DFT results

The (11-20) surface of LiAuC2 [P-6m2] (16.9 Å film) was studied in HSE06 hybrid DFT, where its conduction band minimum below the vacuum level equals 4.6 eV. Within HSE06 hybrid DFT, a (010)-oriented surface of CdHg$_2$Se$_3$ [Cc, No. 9] (19.5 Å thick film) is found to have a conduction band minimum below the vacuum level of 4.9 eV. A (101)-oriented surface of AgTaO$_3$ [P4/mbm, No. 127] (9.6 Å thick film) was studied in SCAN+rVV10, where its conduction band minimum below the vacuum level equals 4.1 eV. Within N12-SX, a (100)-oriented surface of Cs$_2$CdAsH [P2$_1$/m, No. 11] (14.5 Å thick film) is found to have a conduction band minimum below the vacuum level of 1.0 eV.